{"compound": "a-SiO2 slab with 4.1 surface OH per nm²", "system": "reaction O-H* + Ru(chd)(CO)3 → O-Ru(CO)3(chd·H)* (Ru(chd)(CO)3 = tricarbonyl(1,3-cyclohexadiene)ruthenium) at a full inhibitor layer of trimethoxy(propyl)silane (bound by Si(nPr)(OMe)3 + H* → SiC5H13O2* + CH4O; 2.8 per nm²), A = 1.45 nm², P = 10 Pa", "method": "transition-state theory on ωB97M-V//r2SCAN+rVV10", "remark": "not checked against measurements; from a constrained structure, not a true saddle; one patch of a glass that a learned potential made; the final products' energy is unknown; the slab has a lower form; with estimated vibrations", "lg(r_net / s⁻¹) per site, competing pathways excluded, T = 150 °C": -62.5, "lg(r_net / s⁻¹) per site, competing pathways excluded, T = 250 °C": -50.9, "lg(r_net / s⁻¹) per site, competing pathways excluded, T = 350 °C": -43.0}